DFT results

compound & functional & equilibrium charge state at midgap [e] \\
\hline
cross-layer V_Se–F_Se complex in freestanding single-layer 2H-WSe2 & rev-vdW-DF2 & 0.00 \\
Si adatom on free-standing monolayer 2H-WS2 & r2SCAN+rVV10 & 0.00 \\